Simulation summary

| Crystal | Space group | Functional | Result |
|---|---|---|---|
| CaPdBi₂ | P4/nmm, tetragonal | r2SCAN+rVV10 | Fermi-level DOS projected onto Ca 3d orbitals (per eV per Ca atom) 0.29; Fermi-level DOS projected onto Pd 4d orbitals (per eV per Pd atom) 0.29; Fermi-level DOS projected onto Bi 6s orbitals (per eV per Bi atom) 0.021; Fermi-level DOS projected onto Bi 6p orbitals (per eV per Bi atom) 0.50 |
| Ba6P3S | P21/c | r2SCAN+rVV10 | Fermi-level DOS projected onto Ba 5d orbitals (per eV per Ba atom) 0.34; Fermi-level DOS projected onto P 3p orbitals (per eV per P atom) 0.084; Fermi-level DOS projected onto S 3p orbitals (per eV per S atom) 0.047 |
| Ti₂Pt₂Cu | P4/mbm, tetragonal | DFT (r2SCAN) | Fermi-level DOS projected onto Ti 3d orbitals (per eV per Ti atom) 0.99; Fermi-level DOS projected onto Pt 5d orbitals (per eV per Pt atom) 0.22; Fermi-level DOS projected onto Cu 3d orbitals (per eV per Cu atom) 0.15 |
| Cr2CoB2 | Cmmm | DFT (r2SCAN) | Fermi-level DOS projected onto Cr 3d orbitals (per eV per Cr atom) 0.79; Fermi-level DOS projected onto Co 3d orbitals (per eV per Co atom) 0.43; Fermi-level DOS projected onto B 2p orbitals (per eV per B atom) 0.053 |
| Au₂Bi₃ | P2₁/m, monoclinic | r2SCAN+rVV10 | Fermi-level DOS projected onto Au 5d orbitals (per eV per Au atom) 0.11; Fermi-level DOS projected onto Bi 6s orbitals (per eV per Bi atom) 0.028; Fermi-level DOS projected onto Bi 6p orbitals (per eV per Bi atom) 0.55 |
| Ag₂Au | I4/mmm, tetragonal | DFT (r2SCAN) | Fermi-level DOS projected onto Ag 4d orbitals (per eV per Ag atom) 0.039; Fermi-level DOS projected onto Au 5d orbitals (per eV per Au atom) 0.084 |
| BaAuSn₂Ge | I4mm, tetragonal | DFT (r2SCAN) | Fermi-level DOS projected onto Ba 5d orbitals (per eV per Ba atom) 0.13; Fermi-level DOS projected onto Au 5d orbitals (per eV per Au atom) 0.045; Fermi-level DOS projected onto Sn 5s orbitals (per eV per Sn atom) 0.041; Fermi-level DOS projected onto Sn 5p orbitals (per eV per Sn atom) 0.21; Fermi-level DOS projected onto Ge 4s orbitals (per eV per Ge atom) 0.021; Fermi-level DOS projected onto Ge 4p orbitals (per eV per Ge atom) 0.22 |
| LaRuC2 | Amm2 | DFT (r2SCAN) | Fermi-level DOS projected onto La 5d orbitals (per eV per La atom) 0.23; Fermi-level DOS projected onto La 4f orbitals (per eV per La atom) 0.077; Fermi-level DOS projected onto Ru 4d orbitals (per eV per Ru atom) 0.73; Fermi-level DOS projected onto C 2p orbitals (per eV per C atom) 0.15 |
| ZrPTe | P4/nmm | r2SCAN+rVV10 | Fermi-level DOS projected onto Zr 4d orbitals (per eV per Zr atom) 0.44; Fermi-level DOS projected onto P 3p orbitals (per eV per P atom) 0.10; Fermi-level DOS projected onto Te 5s orbitals (per eV per Te atom) 0.004; Fermi-level DOS projected onto Te 5p orbitals (per eV per Te atom) 0.082 |
| Hf₆IrSe₂ | P-62m, hexagonal | DFT (r2SCAN) | Fermi-level DOS projected onto Hf 5d orbitals (per eV per Hf atom) 0.60; Fermi-level DOS projected onto Ir 5d orbitals (per eV per Ir atom) 0.27; Fermi-level DOS projected onto Se 4p orbitals (per eV per Se atom) 0.044 |
| TaNb3Mo | Cm | DFT (r2SCAN) | Fermi-level DOS projected onto Ta 5d orbitals (per eV per Ta atom) 0.99; Fermi-level DOS projected onto Nb 4d orbitals (per eV per Nb atom) 0.98; Fermi-level DOS projected onto Mo 4d orbitals (per eV per Mo atom) 0.64 |
| Mg₂Pd₃Ag | P-3m1, trigonal | DFT (r2SCAN) | Fermi-level DOS projected onto Pd 4d orbitals (per eV per Pd atom) 0.19; Fermi-level DOS projected onto Ag 4d orbitals (per eV per Ag atom) 0.033 |